{"compound": "wurtzite gallium mononitride", "space_group": "#186", "system": "Fe-for-Ga substitution next to an Al-for-Ga substitution, charge 0, spin 5/2, about C1 symmetry, nucleus: N with 3 Ga at 1.95 Å and 1 Fe at 1.97 Å, 1.97 Å from the atom with the most spin", "method": "r2SCAN on HSE06 geometries", "remark": "in a test radical the isotropic part was over 25% off the all-electron value", "¹⁴N isotropic hyperfine coupling constant [MHz]": 6.41, "nitrogen-14 anisotropic hyperfine parameter (A∥ − a)/2 [MHz]": 1.01}
{"compound": "wurtzite aluminium nitride", "space_group": "#186", "system": "S-for-N substitution next to an O-for-N substitution, charge +1, spin 1/2, about C1 symmetry, nucleus: N with 4 Al at 1.86 to 1.90 Å, 1.86 Å from the atom with the most spin", "method": "PBEsol on HSE06 geometries", "remark": "this charge is never the stable one", "¹⁴N isotropic hyperfine coupling constant [MHz]": 27.2, "nitrogen-14 anisotropic hyperfine parameter (A∥ − a)/2 [MHz]": 2.18, "¹⁴N NQCC [MHz]": -0.45, "integrated spin magnetization in the atom's Voronoi volume [electrons]": 0.051}
{"compound": "h-boron nitride", "system": "B antisite on the N site, at the measured lattice, charge -1, spin 1/2, about C3v symmetry, nucleus: N with 3 B at 1.44 to 1.45 Å, 3.27 Å from the atom with the most spin, mean of 3 alike", "method": "r2SCAN on HSE06 geometries", "remark": "in a test radical the isotropic part was over 25% off the all-electron value", "¹⁴N isotropic hyperfine coupling constant [MHz]": 4.57, "nitrogen-14 anisotropic hyperfine parameter (A∥ − a)/2 [MHz]": 1.01}
{"compound": "beta-Si3N4", "space_group": "P63/m", "system": "Tc on Si's site, charge 0, spin 1/2, about Cs symmetry, nucleus: N with 2 Si at 1.70 to 1.72 Å and 1 Tc at 1.87 Å, 1.87 Å from the atom with the most spin", "method": "hybrid DFT (HSE06)", "¹⁴N isotropic hyperfine coupling constant [MHz]": -2.80, "nitrogen-14 anisotropic hyperfine parameter (A∥ − a)/2 [MHz]": -0.47, "¹⁴N NQCC [MHz]": 0.80, "EFG asymmetry parameter η": 0.64, "integrated spin magnetization in the atom's Voronoi volume [electrons]": 0.001, "s-orbital spin population in the atom's PAW sphere [electrons]": -0.001}